DFT results

| Compound | Space group | Functional | Remark | Result |
|---|---|---|---|---|
| In3GaAl2N6 | P3m1, No. 156 | PBEsol | - | directionally averaged hole effective mass (harmonic mean) 0.367 m0; modulus of rigidity (Hill average) 72.67 GPa; Hill-averaged Young's modulus 189.3 GPa; C11 257.7 GPa; C12 108.6 GPa |
| ordered Sr2Sb0.5As0.5 | Cmcm, No. 63 | PET-OMAD-S (machine-learned potential) | without LO-TO splitting | highest Γ-point phonon frequency 156 cm^-1 |